{"compound": "orthorhombic YF3", "space_group": "Pnma", "method": "Boltzmann equation in r2SCAN", "Wigner coherence term as a fraction of the total lattice thermal conductivity at 300 K (r2SCAN, Boltzmann transport) [%]": 12.00, "ratio of maximum to minimum directional lattice thermal conductivity at 300 K from the Boltzmann transport equation with the r2SCAN functional": 1.57, "lowest directional κL at 300 K (r2SCAN, phonon BTE) [W/m-K]": 3.18, "mean relative phonon linewidth at 300 K (r2SCAN) [%]": 2.5, "average lattice thermal conductivity at 300 K from the Boltzmann transport equation with r2SCAN [W/m-K]": 4.38}
{"compound": "θ-AlF3", "method": "Boltzmann equation in r2SCAN", "Wigner coherence term as a fraction of the total lattice thermal conductivity at 300 K (r2SCAN, Boltzmann transport) [%]": 30.00, "mean relative phonon linewidth at 300 K (r2SCAN) [%]": 2.0}